First-principles data

According to r²SCAN+rVV10, a Ga$_\text{Al}$ center (site 1 of 2) in Al$_{4}$CN$_{3}$Ti$_{8}$ (space group P$\bar{3}$m1, No. 164) (8.33% Ga-doped) has a DOS within ~0.4 eV of E$_{F}$ of 0.419 states/eV per atom.